formula; space group; system; method; remark; electron affinity [eV]; experiment
Ca₂BiF(001) surface; P2₁/c, #14; slab thickness = 3.4 Å; DFT-PBEsol; -; 2.69; -
CsNa₂Bi(10-10) surface; P-3m1, #164; slab thickness = 9.7 Å; r2SCAN+SOC; -; 1.73; -
Cs₂Cd₂SPo₂(010) surface; C2/m, #12; slab thickness = 11.8 Å; r2SCAN+rVV10; -; 2.95; -
Sr₂SnS₃(001) surface; C2/c, #15; slab thickness = 11.9 Å; SG4; -; 1.55; -
KAgSe(100) surface; P4/nmm, #129; slab thickness = 4.4 Å; DFT-HSE06; -; 1.68; -
SrMgIrO₆(11-20) surface; P312, #149; slab thickness = 10.4 Å; rMS-RPBEl; -; 4.82; -
BaSrSbI(11-20) surface; R3m, #160; slab thickness = 4.9 Å; DFT (LDA); -; 1.70; -
BiTeS(001) surface; C2/m, #12; slab thickness = 5.6 Å; DFT-HSE06; -; 3.22; -
CuHg₂BS₄(100) surface; I-4, #82; slab thickness = 5.4 Å; DFT-r2SCAN; -; 3.62; -
ordered GaP₀.₆Sb₀.₄(010) surface; Imm2, #44; slab thickness = 10.1 Å; DFT-r2SCAN; -; 4.11; -
Cu2SiSe3; Cmc21; (100) surface, 17.2 Å film; DFT-PBEsol; -; 3.85; -
HfTeH₂(11-20) surface; R3m, #160; slab thickness = 7.1 Å; sX-LDA; -; 4.09; -
CsBr₂(110) surface; I4/mmm, #139; slab thickness = 3.4 Å; WC; -; 3.11; -
MgCd₄Se₂Te₃(010) surface; Cm, #8; slab thickness = 8.9 Å; PBEsol+D3(BJ); -; 3.78; -
RbKSe₅(010) surface; Cm, #8; slab thickness = 21.0 Å; r2SCAN+D3(BJ); -; 3.49; -
Ge₂SnF₈; -; neutral point defect Vac_F (site 1 of 3) in a sheet, 33-atom host supercell; HISS; doubtful; 4.47; -
ordered InP₀.₂₅As₀.₇₅(010) surface; Cm, #8; slab thickness = 4.3 Å; DFT (LDA); -; 3.67; -
ordered SrSe₀.₈Te₀.₂(100) surface; I4/m, #87; slab thickness = 5.0 Å; DFT-PBEsol; -; 2.08; -
SrGaAlS₄(101) surface; P4/nbm, #125; slab thickness = 9.2 Å; HSE12s+SOC; -; 3.17; -
K₂NaBi(10-10) surface; P6₃/mmc, #194; slab thickness = 4.9 Å; MS0; -; 1.59; -
Pb2CdS3; Immm; (001) surface, 12.1 Å film; LAK; -; 3.02; -
BeZnS₂(100) surface; Pmn2₁, #31; slab thickness = 10.8 Å; rev-vdW-DF2+U; -; 3.31; -
MgHg₂Zn₂Te₅(11-20) surface; R3m, #160; slab thickness = 8.9 Å; MS0; -; 3.89; -
BeZnTe2; P3m1; (11-20) surface, 6.2 Å film; HSE12s; -; 3.56; -
SiO2; -; (10-11) film, about 14 Å thick; DFT-HSE06; -; 4.17; -
CaAuBiSe₃(100) surface; P2₁/m, #11; slab thickness = 15.1 Å; DFT-r2SCAN; -; 4.28; -
ordered GaTe₀.₅Se₀.₅; Pnma, #62; freestanding sheet, number of layers: 2; rVV10; -; 4.47; -
CdHg₂ZnS₄(100) surface; I-42m, #121; slab thickness = 5.7 Å; DFT-PBEsol; -; 4.85; -
SnO(010) surface; P2₁2₁2₁, #19; slab thickness = 10.9 Å; DFT-HSE06; -; 3.37; SnO (P4/nmm): electron affinity 3.8 eV (printed film about 4 nm thick, UPS)
HfZrS₃Se; C2/m, #12; freestanding sheet, 1 ML; WC; -; 5.29; -
Y₂HfO₅(001) surface; Cmcm, #63; slab thickness = 16.1 Å; DFT-r2SCAN; -; 0.92; -
Cs₂CaCl₂I₂(100) surface; I4/mmm, #139; slab thickness = 5.4 Å; DFT-PBEsol; -; 1.55; -